DFT results

Crystal & Space group & System & Functional & Remark & Highest-frequency Γ mode without LO–TO splitting [cm-1] \\
\hline
Y2Sc3In2N7 & R3m & (0001) in-plane biaxial strain of -3% & DFT-HSE06 & without LO-TO splitting & 681 \\
Ca3Ag2Ga & P4/mmm & - & DFT-HSE06 & without LO-TO splitting & 164 \\